DFT results

an extra Ar atom in amorphous Ta4N5 (mean over cells, most stable site half filled in equilibrium with ideal Ar gas) was studied in RPBE on rescaled r²SCAN geometries (remark: not checked against measurements; a most stable site has a host atom moved to another place, and a lower one may have been missed; a cell of the glass isn't fully settled; a learned potential made the glass), where its decimal logarithm of the gas-phase pressure in bar at 25 °C equals 60.9, its decimal logarithm of the gas-phase pressure in bar at 100 °C equals 50.0 and its decimal logarithm of the gas-phase pressure in bar at 400 °C equals 30.7. an extra He atom in amorphous Ti35Al15N50 (mean over cells, most stable site half filled in equilibrium with ideal He gas) was studied in PBEsol on rescaled r²SCAN geometries (remark: not checked against measurements; the glass itself settled at a site, which makes this unsure; a most stable site has a host atom moved to another place, and a lower one may have been missed; a learned potential made the glass), where its decimal logarithm of the gas-phase pressure in bar at 25 °C equals 16.6, its decimal logarithm of the gas-phase pressure in bar at 100 °C equals 14.5 and its decimal logarithm of the gas-phase pressure in bar at 400 °C equals 10.5. Within DFT-r2SCAN, an excess chlorine atom in a-Ti₄₂C₁₇N₄₁ (averaged over cells, 50% occupancy of the most stable site in equilibrium with ideal Cl₂ gas) (remark: not checked against measurements; a site's energy may be too low, if the glass itself settled; a most stable site has a host atom moved to another place, and a lower one may have been missed; a learned potential made the glass) is found to have a decimal logarithm of the gas-phase pressure in bar at 25 °C of -48.0, a decimal logarithm of the gas-phase pressure in bar at 100 °C of -36.5 and a decimal logarithm of the gas-phase pressure in bar at 400 °C of -16.4. an excess oxygen atom in a-Ni₆₀Nb₄₀ (averaged over models, preferred site half filled, in equilibrium with ³O₂ as an ideal gas) was studied in RPBE on rescaled r²SCAN geometries (remark: not checked against measurements; a most stable site has a host atom moved to another place, and a lower one may have been missed; a learned potential made the glass), where its decimal logarithm of the gas-phase pressure in bar at 25 °C equals -88.6, its decimal logarithm of the gas-phase pressure in bar at 100 °C equals -68.9 and its decimal logarithm of the gas-phase pressure in bar at 400 °C equals -34.2. Within DFT-r2SCAN, an excess fluorine atom in a-Ta₂N (averaged over cells, 50% occupancy of the most stable site in equilibrium with ideal F₂ gas) (remark: not checked against measurements; a cell of the glass isn't fully settled; a most stable site has a host atom moved to another place, and a lower one may have been missed; a site's energy may be too low, if the glass itself settled; a learned potential made the glass) is found to have a decimal logarithm of the gas-phase pressure in bar at 25 °C of -126.0, a decimal logarithm of the gas-phase pressure in bar at 100 °C of -98.9 and a decimal logarithm of the gas-phase pressure in bar at 400 °C of -51.2. an excess fluorine atom in a-Al₆₀Ti₄₀ (averaged over cells, 50% occupancy of the most stable site in equilibrium with ideal F₂ gas) was studied in RPBE on rescaled r²SCAN geometries (remark: not checked against measurements; a learned potential made the glass), where its decimal logarithm of the gas-phase pressure in bar at 25 °C equals -94.0, its decimal logarithm of the gas-phase pressure in bar at 100 °C equals -73.3 and its decimal logarithm of the gas-phase pressure in bar at 400 °C equals -36.7. Within RPBE on rescaled r²SCAN geometries, an excess chlorine atom in a-W₂N (averaged over cells, 50% occupancy of the most stable site in equilibrium with ideal Cl₂ gas) (remark: not checked against measurements; the glass itself settled at a site, which makes this unsure; a cell of the glass isn't fully settled; a most stable site has a host atom moved to another place, and a lower one may have been missed; a learned potential made the glass) is found to have a decimal logarithm of the gas-phase pressure in bar at 25 °C of 29.4, a decimal logarithm of the gas-phase pressure in bar at 100 °C of 25.4 and a decimal logarithm of the gas-phase pressure in bar at 400 °C of 18.2. Within PBEsol on rescaled r²SCAN geometries, an excess oxygen atom in a-TaB₂ (averaged over models, preferred site half filled, in equilibrium with ³O₂ as an ideal gas) (remark: not checked against measurements; a most stable site has a host atom moved to another place, and a lower one may have been missed; a learned potential made the glass) is found to have a decimal logarithm of the gas-phase pressure in bar at 25 °C of -71.7, a decimal logarithm of the gas-phase pressure in bar at 100 °C of -55.3 and a decimal logarithm of the gas-phase pressure in bar at 400 °C of -26.3. an excess argon atom in a-TiN (mean over cells, most stable site half filled in equilibrium with ideal Ar gas) was studied in RPBE on rescaled r²SCAN geometries (remark: not checked against measurements; the glass itself settled at a site, which makes this unsure; a most stable site has a host atom moved to another place, and a lower one may have been missed; a site's energy may be too low, if the glass itself settled; a learned potential made the glass), where its decimal logarithm of the gas-phase pressure in bar at 25 °C equals 58.0, its decimal logarithm of the gas-phase pressure in bar at 100 °C equals 47.6 and its decimal logarithm of the gas-phase pressure in bar at 400 °C equals 29.3.